Within DD-r2SCAN, substitutional Br on the O site in β-Ga2O3 (O site, CN = 3 (Ga), d_avg = 1.91 Å, M = 0 μB (q = +3), 1 μB (q = +2)) (remark: one charge is never the lowest (negative U); from an extrapolated curve; such values missed their lab check) is found to have a structural relaxation energy of the q = +3 state from the atomic positions of the q = +2 state of 2.68 eV.
iridium incorporated at one Al lattice site 5.8 Å beneath the RuAl(100) surface (Al-terminated) was studied in RPBE on rescaled rev-vdW-DF2 geometries (remark: the same calculation in rev-vdW-DF2 missed its lab check on pure metals), where its substitutional formation energy E_form (Ir supplied by solid iridium, Al removed to solid aluminum) equals 2.09 eV.
Within r2SCAN ΔSCF on r2SCAN+rVV10 geometries, a surface O atom (bonded to 2 Sn, and to Ga of the adsorbate; 0.7 Å below the adsorbate-free surface's top heavy atom; one of 2 alike) beside the adsorbed product of the step O-H* + O-GaEt2* → (O)2GaEt* + C2H6 (earlier: GaEt3 binds at O-H and loses Et as C2H6) on hydroxylated rutile SnO2(110) slab, 4.7 terminal OH and 4.7 μ-OH per nm² (surface coverage 0.78 nm⁻²) (remark: its lab check passed, but had no case like this; the product may have lower forms) is found to have an O 1s binding energy (referenced to the vacuum level of the adsorbate-free surface, calibrated to one measured line) of 535.35 eV, an O 1s BE shift from the substrate signal of -0.65 eV, an O 1s initial-state shift vs. the substrate line of -0.65 eV and a screening component of the substrate-referenced oxygen 1s binding-energy shift of 0.00 eV.
The band of the O-H stretch of weakly hydrogen-bonded OH bonded to Si (the higher in wavenumber of 2 such; 3 modes per cell) at the reacting site before the step O-HfCl3* + Me2NNH2 → O-HfCl2(NHNMe2)* + HCl (earlier: HfCl4 binds at O-H and loses Cl as HCl) on α-cristobalite SiO2(101) with 4.9 single silanols per nm² (1.6 nm² cell) was studied in r2SCAN+rVV10 (remark: such values missed their lab check in r2SCAN+rVV10), where its harmonic wave number of the lowest-energy mode in the band equals 3761 cm^-1 and its highest harmonic frequency in the band equals 3783 cm^-1.
Co grown on Co(0001) by thermal ALD from Co(EtCp)2 and N2O (doses: 10 Pa for 2 s then 100 Pa for 10 s, with 5 s purges) was studied in a mean-field microkinetic model on optB88-vdW//rev-vdW-DF2 (worse than guessing on published processes) (remark: this model missed its lab check; the model has no sink for the precursor's carbon, so any that stays limits growth; saturation is unsure, as dense layers rebuild the surface; self-limited growth), where its net Co growth per cycle at 300 °C equals 1.3 atoms/nm² and its net Co growth per cycle at 400 °C equals 1.3 atoms/nm².
CH3CH2C(O)CHCCCH on Ir(100) was studied in rev-vdW-DF2, where its minimum adsorbate–surface C–Ir distance equals 2.03 Å, its minimum adsorbate–surface O–Ir distance equals 2.00 Å, its length of the longest C-C bond within the adsorbed species equals 1.53 Å and its d_C–O of the adsorbed species equals 1.37 Å.
monoclinic P21/c Hf0.25Zr0.75O2 with 6.25% cation-site Gd doping and 1.56% of O sites vacant for charge compensation (zero stress, one Zr23Hf7Gd2O63 special quasirandom structure (SQS)) was studied in DFT (PBEsol) (remark: not checked against measurements), where its short lattice constant of the pseudocubic cell equals 5.161 Å, its b_pc (a_pc ≤ b_pc ≤ c_pc) equals 5.211 Å and its longest pseudocubic lattice parameter equals 5.321 Å.
A C atom (in C2H3O2; bonded to 2 O and C) of reacted acetic acid (split into C2H3O2 (on Zn) and H (on O)) on hydroxylated wurtzite ZnO(10-10) with 3.0 on-top OH, 3.0 μ-OH and 3.0 H2O per square nanometre (surface coverage 0.75 nm⁻²) was studied in r2SCAN ΔSCF on r2SCAN+rVV10 geometries (remark: not checked against measurements; other products may be lower), where its initial-state contribution to the C 1s core-level shift relative to C bonded to 2 O and C in gas-phase AcOH equals -0.15 eV.
a free-standing (111) film of 5 cation layers cut from rhombohedral (R3) HfO2 (indexed on a 5.1 × 5.1 × 5.1 Å cell, with 2 × (O replaced by NH) on each face per 44 Å² cell, faces named by its polarization as cut) was studied in r2SCAN+rVV10 (remark: not checked against measurements; the film left that phase as it relaxed, and what it became depends on the search), where its interplanar spacing of cation planes 1 and 2, indexed from the surface the polarization points toward equals 2.916 Å, its interplanar spacing of cation planes 2 and 3, indexed from the surface the polarization points toward equals 2.953 Å, its interplanar spacing of cation planes 3 and 4, indexed from the surface the polarization points toward equals 2.953 Å and its interplanar spacing of cation planes 4 and 5, indexed from the surface the polarization points toward equals 2.916 Å.
Within PBEsol on r2SCAN geometries, an La atom occupying an Zr site in amorphous Cu50Zr50 (averaged over the different sites) (remark: not checked against measurements; a learned potential made the glass; only 1 site gave a value) is found to have a formation energy of the substitutional atom, bulk La and Zr references of 0.76 eV.
Within LAK on r2SCAN geometries, an O atom (neighbours In at 2.03 Å (which has 5 O), In at 2.13 Å (5 O), In at 2.20 Å (6 O); 2.76 Å from the defect) at an O vacancy (charge +2; the missing O was bonded to 1 In and 1 Ga; nearest metals In at 2.3 Å, Zn at 2.9 Å, Ga at 3.1 Å, In at 3.2 Å and In at 3.3 Å) in a-InGaZnO4 model prepared by cooling at 3 K/ps (remark: such values missed their lab check; a learned potential made the glass; includes a lasting rearrangement of the glass) is found to have an oxygen-17 quadrupolar coupling C_Q of 4.45 MHz and a η_Q of 0.64.
the elementary step HCOOH* → HCOO* + H* on the Ru(0001) surface precovered by 3.1 Me-amd nm⁻² (1.59 nm² cell, Me-amd: N,N'-dimethylacetamidinate) was studied in harmonic transition-state theory on rev-vdW-DF2 (remark: this method missed its lab check on clean surfaces' barriers), where its lg(k_fwd/s⁻¹) at 200 °C equals 12.7, its lg(k_fwd/s⁻¹) at 300 °C equals 12.6, its lg(k_fwd/s⁻¹) at 400 °C equals 12.5 and its lg(k_rev/s⁻¹) at 300 °C, site-normalised, unit coverages equals 3.5.
Mg on the Mo site at the (112)[1-10] symmetric tilt grain boundary in C11b MoSi2 (segregation site: most compressed Mo, boundary area per solute atom = 0.82 nm²) was studied in r2SCAN meta-GGA (remark: not checked against measurements), where its segregation energy E_seg (zero: solute substituting in bulk MoSi2, negative: bound) equals -0.32 eV.
Within HSE06 hybrid DFT, substitutional W on the Ti site in tetragonal SrTiO3 (I4/mcm) (total magnetic moment 0 μB for q = +2 and 1 μB for q = +1) (remark: depends on the cell's size; may include a distortion of the host itself; such energies were too low in their lab check) is found to have a vertical optical ionization energy, electron to the conduction band, initial charge state +1 of 0.89 eV and a classical (Franck-Condon) emission energy for radiative hole capture at charge +1 of 2.46 eV.
The reaction Zn(CH3)* + F* → Zn vacancy + ZnF(CH3)(g) at a top Zn atom (originally bonded to 5 F) on ZnF2(101) (1.32 nm² cell) was studied in ωB97M-V//r2SCAN+rVV10 (remark: not checked against measurements), where its energy required for desorption of the etch product equals 2.16 eV.
Within r2SCAN with semicore states, a Zn atom (bonded to 4 O at 1.82 to 2.08 Å) in In-Ga-Zn oxide (amorphous, 1:1:2 metal atomic ratio) (quenched sample no. 8, free of defects) (remark: such values missed their lab check; a learned potential made the glass) is found to have a ⁶⁷Zn quadrupole coupling C_Q (eQV_zz/h) of -25.1 MHz.